DFT results

crystal, case, functional, remark, ¹⁷O quadrupole coupling constant (C_Q) [MHz]
"InGaZnO4 (amorphous, quench rate = 3 K/ps)", "O atom (bonded to 1 In, 1 Ga and 1 Zn at 1.91 to 2.13 Å), defect-free, quenched sample 2", r2SCAN with semicore states, "such values missed their lab check; a learned potential made the glass; the sign means little, as η is near 1", -2.92